orthorhombic ScHf2In3 [Cmmm] by PET-MAD-S 1.6 (machine-learned potential) -> minimum optical phonon frequency ω_min at the Γ point (imaginary modes negative) 95.59 cm⁻¹
triclinic C20H13Br2N [P-1] by rVV10 -> minimum optical phonon frequency ω_min at the Γ point (imaginary modes negative) 19.80 cm⁻¹
monoclinic Mg3Y4Co2 [P2/m] by DFT-PBEsol -> minimum optical phonon frequency ω_min at the Γ point (imaginary modes negative) 80.20 cm⁻¹
tetragonal Hf2Mn [I4/mmm] by DFT-HSE06 -> minimum optical phonon frequency ω_min at the Γ point (imaginary modes negative) 98.59 cm⁻¹
Ti3VSiC2 [Cmcm] by DFT-PBEsol -> minimum optical phonon frequency ω_min at the Γ point (imaginary modes negative) 139.6 cm⁻¹
triclinic CsRb3Cd4O2Te4 [P1] by SevenNet-l3i5 (machine-learned potential) -> minimum optical phonon frequency ω_min at the Γ point (imaginary modes negative) 28.15 cm⁻¹
rhombohedral Pt3Ag5 [R-3m] by PET-MAD-S 1.6 (machine-learned potential) -> minimum optical phonon frequency ω_min at the Γ point (imaginary modes negative) 67.93 cm⁻¹
trigonal Ba3Mg2Cu2As4 [P-3m1] by SevenNet-l3i5 (machine-learned potential) -> minimum optical phonon frequency ω_min at the Γ point (imaginary modes negative) 40.30 cm⁻¹
FeIr4AgGa2 [P4/mmm] by MACE-MPA-0 (machine-learned potential) (remark: doubtful: it relaxed to a cell whose proportions differ from the given one's by over 8%) -> minimum optical phonon frequency ω_min at the Γ point (imaginary modes negative) 72.27 cm⁻¹
rhombohedral Co5PdMn2 [R3m] by SevenNet-l3i5 (machine-learned potential) -> minimum optical phonon frequency ω_min at the Γ point (imaginary modes negative) 24.43 cm⁻¹
tetragonal La3V2O7 [I4/mmm] by CHGNet 0.3.0 (machine-learned potential) (remark: not the ground state) -> minimum optical phonon frequency ω_min at the Γ point (imaginary modes negative) -153.5 cm⁻¹
MnSO4 [Cmcm], -3.6% biaxial strain in the (001) plane by DFT-r2SCAN (remark: doubtful) -> minimum optical phonon frequency ω_min at the Γ point (imaginary modes negative) -34.63 cm⁻¹
orthorhombic TaNbMo14 [Cmmm] by MACE-MPA-0 (machine-learned potential) -> minimum optical phonon frequency ω_min at the Γ point (imaginary modes negative) 104.2 cm⁻¹
hexagonal RbKNaBi [P63mc] by PET-MAD-S 1.6 (machine-learned potential) -> minimum optical phonon frequency ω_min at the Γ point (imaginary modes negative) 31.32 cm⁻¹
monoclinic CuAuIn3 [P2/m] by MACE-MPA-0 (machine-learned potential) -> minimum optical phonon frequency ω_min at the Γ point (imaginary modes negative) 26.57 cm⁻¹
hexagonal Zr12Al5TlN6 [P-62m] by PET-OMat-S (machine-learned potential) -> minimum optical phonon frequency ω_min at the Γ point (imaginary modes negative) 56.26 cm⁻¹
YAlTa2O8 [I-4] by MACE-MPA-0 (machine-learned potential) -> minimum optical phonon frequency ω_min at the Γ point (imaginary modes negative) 69.26 cm⁻¹
tetragonal Au3PSe4 [I-42m] by DFT-r2SCAN -> minimum optical phonon frequency ω_min at the Γ point (imaginary modes negative) -33.45 cm⁻¹
tetragonal Sr3In2O5Se [P4/mmm] by SevenNet-0 (machine-learned potential) -> minimum optical phonon frequency ω_min at the Γ point (imaginary modes negative) -90.20 cm⁻¹
trigonal Al9Y3N2 [P-3m1] by DFT-HSE06 -> minimum optical phonon frequency ω_min at the Γ point (imaginary modes negative) -236.8 cm⁻¹
orthorhombic Ba2SrNb3O9 [Cmmm] by SevenNet-l3i5 (machine-learned potential) -> minimum optical phonon frequency ω_min at the Γ point (imaginary modes negative) 58.99 cm⁻¹
rhombohedral Cs5CuAs2 [R-3m] by MACE-MPA-0 (machine-learned potential) -> minimum optical phonon frequency ω_min at the Γ point (imaginary modes negative) 19.86 cm⁻¹
rhombohedral Ga2SeS [R3m], ε_biax = +2% in the (0001) plane, all other strains zero by PET-OMat-S+D3(BJ) (machine-learned potential) -> minimum optical phonon frequency ω_min at the Γ point (imaginary modes negative) 56.23 cm⁻¹
trigonal YGaN2 [P3m1] by DFT-PBEsol -> minimum optical phonon frequency ω_min at the Γ point (imaginary modes negative) 50.26 cm⁻¹, ε∞ (isotropic average) 6.998, direction-averaged n(0) 2.645